Simulation summary

bulk diffusion of Au in Cu; DFT-r2SCAN (remark: this method missed its lab check); activation enthalpy of diffusion, including any defect formation enthalpy: 1.80 eV
N diffusion along the (10-12)[1-210] symmetric tilt grain boundary in hcp Ru; DFT-r2SCAN (remark: this method missed its lab check); activation energy for diffusion along [1$\bar{2}$10] (including any defect formation energy): 0.76 eV; activation energy for diffusion along [10$\bar{1}$$\bar{1}$] (including any defect formation energy): 1.96 eV; change in diffusion activation energy from bulk to boundary (direction of lowest activation energy): -0.24 eV; difference between grain-boundary and bulk activation energies plus segregation energy (lowest-barrier direction): -1.32 eV